HSE06 run on Rh3CoGa4 (P4/mmm), (110) surface, d_slab = 8.4 Å finished: electronic density of states near the Fermi level (within about 0.2 eV) = 0.276 states/eV per atom, spin polarization ratio near the Fermi energy = 11.76 %, largest on-site spin moment = 1.724 Bohr magnetons
LDA run on PdAu2Zn6 (C2/m), (100) surface, d_slab = 8.3 Å (remark: doubtful) finished: electronic density of states near the Fermi level (within about 0.2 eV) = 0.358 states/eV per atom
r2SCAN run on Ta5VMo4 (P4/mmm), (110) surface, 4.5 Å film (remark: doubtful) finished: electronic density of states near the Fermi level (within about 0.2 eV) = 1.181 states/eV per atom
PBEsol run on Al2Cu, (010) film, about 8 Å thick ({110} on the underlying cubic axes), with Co for the outermost Cu (remark: doubtful) finished: electronic density of states near the Fermi level (within about 0.2 eV) = 0.455 states/eV per atom
r2SCAN+SOC run on HfTi2Se (Cmcm), (010) surface, d_slab = 14.6 Å finished: electronic density of states near the Fermi level (within about 0.2 eV) = 0.883 states/eV per atom
r2SCAN+SOC run on HfNb2Sb (Cmcm), (001) surface, d_slab = 3.6 Å finished: electronic density of states near the Fermi level (within about 0.2 eV) = 1.142 states/eV per atom
PBEsol run on Mg5Au4Ge (P4/mmm) finished: electronic density of states near the Fermi level (within about 0.2 eV) = 0.273 states/eV per atom
PBEsol run on CaNi4Ge6 (I-42m), (001) surface, d_slab = 13.1 Å finished: electronic density of states near the Fermi level (within about 0.2 eV) = 0.426 states/eV per atom
HSE06 run on Pd6InBi2, (10-10)-oriented film, ca. 13 Å thick, in the ordered crystal's own setting finished: electronic density of states near the Fermi level (within about 0.2 eV) = 0.234 states/eV per atom
MS-PBEl run on WC-type ZrSe (P-6m2), (11-20) surface, d_slab = 5.3 Å finished: electronic density of states near the Fermi level (within about 0.2 eV) = 0.890 states/eV per atom
vdW-DF3-opt2 run on PtPd2Ag6 (C2/m) (remark: doubtful) finished: electronic density of states near the Fermi level (within about 0.2 eV) = 0.277 states/eV per atom
HSE12s run on SrMgPd4Sn2 (R-3m) finished: electronic density of states near the Fermi level (within about 0.2 eV) = 0.381 states/eV per atom
r2SCAN run on Ag5Cu (Amm2), (010) surface, 5.6 Å film finished: electronic density of states near the Fermi level (within about 0.2 eV) = 0.360 states/eV per atom
r2SCAN+SOC run on YTaN2 (R-3m), (10-10) surface, d_slab = 4.6 Å finished: electronic density of states near the Fermi level (within about 0.2 eV) = 0.195 states/eV per atom
HSE06 run on AgAuPdSn (F-43m), (110) surface, d_slab = 4.6 Å (remark: doubtful) finished: electronic density of states near the Fermi level (within about 0.2 eV) = 0.348 states/eV per atom
PBEsol run on Fe3CoNi (P4mm), (110) surface, d_slab = 3.5 Å finished: electronic density of states near the Fermi level (within about 0.2 eV) = 1.145 states/eV per atom, largest on-site spin moment = 2.896 Bohr magnetons
LDA run on HfInSe2 (R3m) finished: electronic density of states near the Fermi level (within about 0.2 eV) = 0.415 states/eV per atom, Fermi velocity averaged over the Fermi surface = 4.960 10⁵ m/s
PBEsol run on Ba2Mg6Sn3 (P-62m), (10-10) surface, 22.7 Å film finished: electronic density of states near the Fermi level (within about 0.2 eV) = 0.375 states/eV per atom
PBEsol run on MgLaAgSi2 (I-4m2), (100) surface, d_slab = 4.2 Å finished: electronic density of states near the Fermi level (within about 0.2 eV) = 0.504 states/eV per atom
optPBE-vdW run on VPd2NiGe2 (P21/m), (100) surface, 18.6 Å film finished: electronic density of states near the Fermi level (within about 0.2 eV) = 0.671 states/eV per atom
HISS+SOC run on Nb3N (Pnma), (001) surface, d_slab = 8.1 Å finished: electronic density of states near the Fermi level (within about 0.2 eV) = 0.476 states/eV per atom
HISS+SOC run on CaAg3In (I4mm), (100) surface, d_slab = 8.2 Å (remark: doubtful) finished: electronic density of states near the Fermi level (within about 0.2 eV) = 0.417 states/eV per atom
optB88-vdW run on SrPd2Ge2 (I4/mmm), (100) surface, 8.7 Å film finished: electronic density of states near the Fermi level (within about 0.2 eV) = 0.569 states/eV per atom
rev-vdW-DF2 run on LaRhSi2 (Cmcm) finished: electronic density of states near the Fermi level (within about 0.2 eV) = 0.504 states/eV per atom
PBEsol run on IrRhCoNi (R3m), (11-20) surface, d_slab = 5.3 Å finished: electronic density of states near the Fermi level (within about 0.2 eV) = 1.685 states/eV per atom, spin polarization ratio near the Fermi energy = -30.49 %, largest on-site spin moment = 1.896 Bohr magnetons
r2SCAN run on Hf6MoAl (I4/mmm), (100) surface, d_slab = 4.5 Å finished: electronic density of states near the Fermi level (within about 0.2 eV) = 1.008 states/eV per atom
HSE06 run on ScCo4Sn2Ge4 (I-42m), (001) surface, 12.4 Å film finished: electronic density of states near the Fermi level (within about 0.2 eV) = 0.342 states/eV per atom
r2SCAN+rVV10 run on TiTa2Ge3Si3 (C2), (001) surface, d_slab = 6.7 Å finished: electronic density of states near the Fermi level (within about 0.2 eV) = 0.843 states/eV per atom
PBEsol run on Fe5Co4 (I4/mmm), (110) surface, d_slab = 17.8 Å finished: electronic density of states near the Fermi level (within about 0.2 eV) = 0.784 states/eV per atom, spin polarization ratio near the Fermi energy = -56.05 %, largest on-site spin moment = 2.777 Bohr magnetons
r2SCAN+SOC run on SrIrIn2 (Cmcm) finished: electronic density of states near the Fermi level (within about 0.2 eV) = 0.495 states/eV per atom
WC run on ThCr2Si2-type BaRh2As2 (I4/mmm) finished: electronic density of states near the Fermi level (within about 0.2 eV) = 0.709 states/eV per atom
HSE06 run on Zr2Rh2Au (P4/mbm), (100) surface, 7.3 Å film (remark: doubtful: the cells may differ in a second way, such as a distortion that only some of them made, so their differences needn't come from the stated change) finished: electronic density of states near the Fermi level (within about 0.2 eV) = 0.530 states/eV per atom